Calculated properties

Calculations on an O atom (bonded to 3 In and 1 Zn; 2.21 Å from the defect) at an O vacancy (charge +2; the missing O was bonded to 3 In and 1 Ga; nearest metals Ga at 2.1 Å, In at 2.4 Å, In at 2.4 Å, In at 2.6 Å and In at 3.1 Å) in low-density amorphous structure of InGaZnO4 at 5.53 grams per cubic centimetre with HSE06 on r2SCAN geometries (remark: such values missed their lab check; a learned potential made the glass) yield an electric quadrupole coupling constant C_Q of the O-17 nucleus of -2.53 MHz.